Simulation summary

ωB97M-V//ωB97X-D3(BJ) gives gaseous ScCl3(AsH3) (name: (arsine)trichloroscandium) a Sc 3d contribution to the orbital occupied by the extra electron at the optimized anion geometry of 56 %, a Sc 4s contribution to the orbital occupied by the extra electron at the optimized anion geometry of 13 %, a H 1s contribution to the orbital occupied by the extra electron at the optimized anion geometry of 4 %, a proportion of the added electron's orbital lying outside the occupied shells of the free atoms at the optimized anion geometry of 21 % and an RMS radius of the excess-electron orbital in the relaxed anion of 1.7 angstrom.

ωB97M-V//ωB97X-D3(BJ) predicts that gaseous ScCl2(OiPr) (name: dichloro(isopropoxo)scandium) has a Sc 3d contribution to the orbital occupied by the extra electron at the optimized anion geometry of 56 %, a Sc 4s contribution to the orbital occupied by the extra electron at the optimized anion geometry of 29 %, a proportion of the added electron's orbital lying outside the occupied shells of the free atoms at the optimized anion geometry of 15 % and an RMS radius of the excess-electron orbital in the relaxed anion of 1.7 angstrom.